We ran DD-PBE0 on amorphous InGaZnO₄ with one O atom replaced by F (O site, original bond lengths Ga–O 1.86 Å, In–O 2.17 Å, Zn–O 2.18 and 2.19 Å, EF at the CBM, referenced to ½F₂ and ½O₂) (remark: a learned potential made the glass; not checked against measurements; one site in one model) and found that its formation energy (charge +1) is -0.49 eV and its formation energy (charge -1) is -0.11 eV. We ran rev-vdW-DF2 on atomic Mo adsorbed on Mo(321) precovered with 7.2 C per nm² (1.11 nm² cell) (remark: this method missed its lab check on clean surfaces; the surface itself rearranges) and found that its formation energy (against Mo(s)) is -0.79 eV and its change in adsorption energy from the clean surface (positive if weaker) is -1.31 eV.